Simulation summary

gamma-N4Si3, +2.4% biaxial strain in the (001) plane; PBEsol; me* 0.38 m_0; vs experiment: N4Si3 (amorphous): electron mass = 0.5 m_e (film, approximate value)
ordered Sc0.75In0.25N (space group C2/m, No. 12), -0.5% biaxial strain in the (001) plane; LDA; me* 0.46 m_0
ordered ZnSi0.5Ge0.5N2 (space group Pc, No. 7), +1% biaxial strain in the (001) plane; mBJ; me* 0.30 m_0
glaserite-type K1.5Na0.5SeO4, +1.5% uniaxial strain along [1-100]; LDA; me* 0.54 m_0
ordered Cd0.5Zn0.5WO4 (space group P2, No. 3), -0.8% uniaxial strain along [001]; PBE; me* 1.61 m_0
CaCo2HfO6 (space group R32, No. 155); PBEsol (remark: doubtful: the gap is so narrow that the bands may be inverted); me* 3.20 m_0
alpha-BeCl2 (space group Ibam, No. 72); PBEsol; me* 0.66 m_0
defect chalcopyrite Ga2HgSe4, -2% biaxial strain in the (110) plane; PBEsol; me* 0.10 m_0
MgO4SnZn (space group Imma, No. 74), at 3 GPa; PBEsol; me* 0.28 m_0
BaPbSn2O6 (space group P4/mmm), on the lattice of BaPbTi2O6; r2SCAN; me* 0.30 m_0
cubic HfO3Sr (space group Pm-3m, No. 221); PBEsol; me* 0.47 m_0
Ga3AlO6 (space group Cm), -3.6% uniaxial strain along [010]; PBE+D3; me* 0.27 m_0
rutile GeO2, +2% uniaxial strain along [001]; LDA; me* 0.22 m_0
Mg5O7Zn2 (space group C2/m, No. 12), -1.5% biaxial strain in the (100) plane; PBEsol; me* 0.29 m_0
AlInN3Sc (space group P3m1, No. 156), -2.25% biaxial strain in the (10-10) plane; mBJ; me* 0.69 m_0
AlLa2O6Y (space group P3m1, No. 156); SCAN; me* 0.63 m_0
ordered Hf0.5Zr0.5CO4 (space group I-4m2, No. 119), at 6 GPa; PBEsol; me* 1.60 m_0
GaLi3PbTe4 (space group P-43m, No. 215); PW91 (remark: doubtful); me* 0.27 m_0
ScVCl8 (space group P2); PBE; me* 2.70 m_0
Cd3S2Se (space group Cm, No. 8), -0.75% biaxial strain in the (100) plane; TPSS; me* 0.12 m_0
c-Na3S4Sb; PBE (remark: doubtful); me* 0.40 m_0
ordered In0.5Ga0.5S (space group P-6m2, No. 187); r2SCAN; me* 0.19 m_0
ordered HfGe0.5Si0.5O4 (space group Pm, No. 6); PW91; me* 0.47 m_0
ordered In0.5Ga0.25Al0.25N (space group P3m1, No. 156); PBEsol; me* 0.09 m_0